DFT results

Mn8CoNi9Al18 in No. 12
functional: DFT-r2SCAN
density: 5.56 g/cm³
energy above competing phases: 23 meV/atom
cohesive energy: 4.30 eV/atom
states at Fermi level: 0.46 per eV per atom

Nb3Zn3N in No. 227
functional: DFT-r2SCAN
volume: 14.0 Å³ per atom

CaY2NS2 in No. 164
functional: DFT-r2SCAN
density: 4.28 g/cm³
energy above competing phases: 46 meV/atom
cohesive energy: 5.69 eV/atom
states at Fermi level: 0.22 per eV per atom

Sm3Hg5In in No. 193, (10-10) facet
functional: DFT-r2SCAN
remark: on (10−10), next to Sm, at a higher saddle than the lowest, with the bond at 0.81 Å
transition-state energy for splitting H2 in r2SCAN: 0.09 eV

Mg2ZnS3 in No. 9, Ag-on-Mg substitution (AgMg)
functional: the study of a defect (r²SCAN, against HSE06's band edges, with one trapped carrier's self-interaction removed)
defect's formation energy in mid-gap, under the growth that favours it: 0.26 eV

MgCuIn in No. 216
functional: r²SCAN+rVV10
formation energy: -0.07 eV per atom

ZnMnGeO4 in No. 62
functional: DFT-HSE06
static dielectric constant: 10.7

Ag16Ga16Te7SeS24 in No. 5
functional: r²SCANh
formation energy: -0.58 eV per atom